the reaction W(CH3)3(CH)* → W(CH3)3* + CH* on W(110)
functional: rev-vdW-DF2
breaking W-C bond distance at the TS: 2.80 Å
abs(ν_imag) at the TS, rigid slab: 40 1/cm
net Bader charge of the adsorbate at the transition state: -1.55 e
zero-point energy correction to the forward activation energy: 0.02 eV